Calculated properties

1. ordered W0.5Mo0.5Pt [P4/mmm, tetragonal], neutral platinum vacancy (V_Pt), 32 atoms per supercell: DFT (PBEsol) (remark: doubtful: the average over energy may be far from the value at the Fermi level itself, and can even change the other way) density of states within about 0.4 eV of the Fermi energy 0.761 states/eV per atom
2. GeSe3Tl2 [P-1, triclinic], arsenic on the selenium site (As_Se) (site 2 of 3), substituted fraction x = 1/18: SCAN+rVV10 calculated largest energy gap near the Fermi level 1.029 eV, calculated gap between the highest occupied and lowest unoccupied levels 0.000 eV [experiment: undoped GeSe3Tl2 (triclinic, P-1): band gap = 1.7 eV]
3. ordered Ta1.75Nb0.25N [P3m1, trigonal], neutral niobium vacancy (V_Nb), 48 atoms per supercell, pure elements as reference: r2SCAN meta-GGA E_f 2.62 eV
4. Mn3Ni8Sc [P3m1, trigonal], cobalt on the nickel site (Co_Ni) (site 1 of 4), substituted fraction x = 1/24: r2SCAN meta-GGA ΔE_sub 0.00 eV